Calculated properties

crystal  system  functional  remark  Zn 2p binding energy relative to the average for zinc in the defect-free film [eV]
low-density a-InGaZnO4 (ρ = 4.75 g/cm³)  Zn atom (with a share of the trapped electrons; neighbours O at 1.91 Å; nearest metal Zn at 2.35 Å; 4.54 Å from the defect) at an O vacancy holding one H (charge -1; as H on metal; the missing O was bonded to 1 In, 2 Ga and 1 Zn; nearest metals Ga at 1.9 Å, Ga at 2.2 Å, In at 2.3 Å, Ga at 2.9 Å and Zn at 3.0 Å)  LAK ΔSCF on r2SCAN geometries  not checked against measurements; a learned potential made the glass; metals trap two of the electrons, and in HSE06 such forms are almost never as stable as charge +1; without the cell's charged background, about 0.2 eV higher per unit of positive charge  0.42